When Zn2Mg2S3Te (Amm2) (under uniaxial strain of -3.6% in the [010] direction, other dimensions fixed) is calculated with HSE, the calculated E_g is 2.13 eV. When ordered Ga0.75Al0.25P (P-43m) is calculated with PBEsol on HSE06 bands with spin–orbit coupling, the isotropic average of the electron mobility at T = 300 K is 271.4 cm² V⁻¹ s⁻¹ and the one-third of the trace of the hole mobility tensor at 300 K is 183.9 cm² V⁻¹ s⁻¹. When Pt2La2SbAs (C2/m) is calculated with MACE-MPA-0 (machine-learned potential), the Debye temperature from elastic constants is 208.1 K. We ran MACE-MPA-0 (machine-learned potential) on TiTaPtAl3 (Amm2) and found that its lowest Γ-point phonon frequency excluding acoustic modes (imaginary reported as negative) is 60.22 cm^-1.